First-principles data

| compound | system | theory | remark | energy of mixing from PbSnS2 and PbSnSe2 as such sheets [meV/atom] |
|---|---|---|---|---|
| Pb2Sn2Se3S | ultrathin sheet | PET-MAD-S 1.6 (machine-learned potential) | doubtful: the cell and its end members may not have kept one structure | 15.18 |